TM gives IrSbTe (space group No. 198) an electron effective mass of 0.62 m_e.
DFT-HSE06 predicts that ScAgTiSe4 (space group Imma) has an electron effective mass of 0.33 m_e.
Experiment gives BaTiO3 (P4mm) an electron mass of 6.5 m_e (n-type). optB88-vdW gives cubic perovskite BaTiO3 (external pressure of 4 GPa) an electron effective mass of 0.57 m_e.
AM05 predicts that KNaPH (space group P3m1) (-1.5% uniaxial strain along [11-20]) has an electron effective mass of 0.27 m_e.
HSE12 gives Li5PSe (space group P4/mmm) an electron effective mass of 0.43 m_e.
DFT-r2SCAN gives ZrTi2Pt3Si3 (space group No. 156) (+1% equibiaxial strain in (0001)) an electron effective mass of 0.52 m_e.
DFT-PBEsol gives Ba2Lu2Se5 (space group No. 46) an electron effective mass of 0.37 m_e.
DFT-PBEsol gives a sheet of In3GaTe4 (-1.5% uniaxial strain along a shortest lattice vector) (remark: doubtful) an electron effective mass of 0.27 m_e.
DFT-r2SCAN predicts that CuGa2AsS2 (space group No. 119) has an electron effective mass of 0.10 m_e.
DFT-r2SCAN gives RbKLiSb (space group No. 187) an electron effective mass of 0.19 m_e.
DFT-HSE06 gives tetragonal CaTiO3 (space group No. 140) (-0.75% [001] uniaxial strain) (remark: doubtful) an electron effective mass of 0.76 m_e.
DFT (LDA) gives double perovskite Ba2YSbO6 an electron effective mass of 0.41 m_e.